## half-Heusler PtMgSb
LAK results
average DOS within approximately ±0.4 eV of the Fermi level: 0.410 states/eV per atom

## rhombohedral HfSi₆C₂Ge₅ [R3m]
r2SCAN results
average DOS within approximately ±0.4 eV of the Fermi level: 0.113 states/eV per atom

## Ti3Co2PtGe3 [R32]
r2SCAN results
average DOS within approximately ±0.4 eV of the Fermi level: 0.511 states/eV per atom
degree of spin polarisation around E_F: -11.47 %
Γ-point frequency of the computational cell's topmost phonon branch: 295.7 1/cm
largest single-site spin moment (m_max): 1.064 μB
alloy formation enthalpy from the P6̄m2 parent compounds TiPtGe and TiCoGe: -12.29 meV per atom

## orthorhombic Ni₂MgSb [Immm]
BLYP results
average DOS within approximately ±0.4 eV of the Fermi level: 0.567 states/eV per atom

## monoclinic SnNbS₄ [C2/m]
vdW-DF results
average DOS within approximately ±0.4 eV of the Fermi level: 0.362 states/eV per atom

## orthorhombic ordered MoS₁.₅Se₀.₅ [Imm2]
PBEsol results
average DOS within approximately ±0.4 eV of the Fermi level: 0.571 states/eV per atom

## cubic Sn₈PtZn₃ [Pm3̄m]
vdW-DF3-opt1 results
remark: doubtful
average DOS within approximately ±0.4 eV of the Fermi level: 0.502 states/eV per atom

## Zr4V3CrGe4 [C2/m], at 15 GPa
r2SCAN results
average DOS within approximately ±0.4 eV of the Fermi level: 0.425 states/eV per atom

## monoclinic RhPd₃Bi₈ [C2/m]
PBEsol results
average DOS within approximately ±0.4 eV of the Fermi level: 0.368 states/eV per atom
Γ-point frequency of the computational cell's topmost phonon branch: 117.2 1/cm

## hexagonal MoW₅N₆ [P6̄2m]
r2SCAN results
average DOS within approximately ±0.4 eV of the Fermi level: 0.524 states/eV per atom

## SrNbO2 [R-3m]
PBEsol results
average DOS within approximately ±0.4 eV of the Fermi level: 0.445 states/eV per atom
G_Hill: 65.89 GPa
modulus of elasticity (Hill average): 175.2 GPa
Γ-point frequency of the computational cell's topmost phonon branch: 457.5 1/cm
polycrystalline Poisson's ratio ν (Hill average): 0.330
longitudinal wave speed c_L in a polycrystal: 6.116 km s⁻¹

## Ni2InF8 [C2/m], on the lattice of Pd2InF8
rVV10 results
average DOS within approximately ±0.4 eV of the Fermi level: 0.337 states/eV per atom
degree of spin polarisation around E_F: 37.50 %
largest single-site spin moment (m_max): 1.234 μB

## hexagonal Ru₆ZrP₄ [P6̄m2]
LDA results
average DOS within approximately ±0.4 eV of the Fermi level: 0.392 states/eV per atom

## monoclinic Pt₄InHf₅ [C2/m]
vdW-DF2 results
average DOS within approximately ±0.4 eV of the Fermi level: 0.785 states/eV per atom

## orthorhombic Al₂ZrZn₃Ir₆ [Immm], biaxially strained by +0.75% in the (100) plane
optB88-vdW results
average DOS within approximately ±0.4 eV of the Fermi level: 0.243 states/eV per atom

## tetragonal Ir₃Fe [P4/mmm], biaxially strained by +3.6% in the (110) plane
r2SCAN results
average DOS within approximately ±0.4 eV of the Fermi level: 0.985 states/eV per atom
Γ-point frequency of the computational cell's topmost phonon branch: 190.7 1/cm
largest single-site spin moment (m_max): 3.350 μB
energy relative to the unstrained structure: 64.24 meV per atom
direction-averaged in-plane stress σ_ip (positive for tension): 19.22 GPa